Computed values

Mg3STe2 (Imm2) was studied in AK13, where its directionally averaged hole effective mass (harmonic mean) equals 0.879 m0. C10H14O4Pt (P-1, triclinic) (2 GPa) was studied in HSE06+D3 (remark: doubtful: two programs disagree under rVV10), where its directionally averaged hole effective mass (harmonic mean) equals 1.605 m0. Rb2TeSeS4 (P1, triclinic) (+1.2% [001] uniaxial strain) was studied in r²SCAN (remark: doubtful), where its directionally averaged hole effective mass (harmonic mean) equals 1.372 m0. Within optB86b-vdW, C18H8B2N4O4 (P-1, triclinic) (1 GPa) (remark: doubtful) is found to have a directionally averaged hole effective mass (harmonic mean) of 0.996 m0. C4H4Cl2 (P-1, triclinic) (6 GPa) was studied in r2SCAN+D3(BJ), where its directionally averaged hole effective mass (harmonic mean) equals 1.491 m0. Within PBEsol, Au2SiSe3 (Cmc2_1, orthorhombic) is found to have a directionally averaged hole effective mass (harmonic mean) of 0.743 m0. lithium niobite (LiNbO2) (-2.4% [11-20] uniaxial strain) was studied in TASK, where its directionally averaged hole effective mass (harmonic mean) equals 0.674 m0. Within LMBJ, CsNaI2O6 (Pm, monoclinic) is found to have a directionally averaged hole effective mass (harmonic mean) of 1.136 m0. Within r²SCAN, pyrite-type GeN2 (Pa-3, cubic) (-3% [111] uniaxial strain) (remark: doubtful) is found to have a directionally averaged hole effective mass (harmonic mean) of 0.493 m0. BiPTe3 (R3m) was studied in TASK (remark: doubtful), where its directionally averaged hole effective mass (harmonic mean) equals 0.250 m0. Within r2SCAN+rVV10, C26H34N4 (P-1) (at 2 GPa) is found to have a directionally averaged hole effective mass (harmonic mean) of 1.380 m0. AlOBr (Pmmn, orthorhombic) was studied in HLE17, where its directionally averaged hole effective mass (harmonic mean) equals 1.381 m0. Within r2SCAN+D3(BJ), As2SeS2O2 (C2/c, monoclinic) is found to have a directionally averaged hole effective mass (harmonic mean) of 0.650 m0. Within HSE06, Sc2VPO8 (I-4m2, tetragonal) (6 GPa) (remark: doubtful: two programs disagree under PBEsol) is found to have a directionally averaged hole effective mass (harmonic mean) of 5.259 m0. Within rMS-RPBEl, SiSSe (P2_1/c, monoclinic) (uniaxially strained by +2% along [001], zero transverse strain) (remark: doubtful) is found to have a directionally averaged hole effective mass (harmonic mean) of 2.347 m0. Within r²SCAN, cadmium titanium oxide (Cd2TiO4) (P4_322, tetragonal) (using the Zn2TiO4 cell parameters) is found to have a directionally averaged hole effective mass (harmonic mean) of 1.153 m0.